{"compound": "amorphous InGaZnO4 with a low mass density of 4.75 g cm⁻³", "system": "96 O atoms, quenched, defect-free, sample ID 1", "method": "r2SCAN meta-GGA", "remark": "not checked against measurements; a learned potential made the glass", "standard deviation of the initial-state O 1s core-level shift across atoms [eV]": 0.39, "minimum initial-state O 1s binding energy shift relative to the mean [eV]": -0.77, "highest initial-state O 1s core-level shift (CLS) with respect to the atoms' mean binding energy [eV]": 1.22}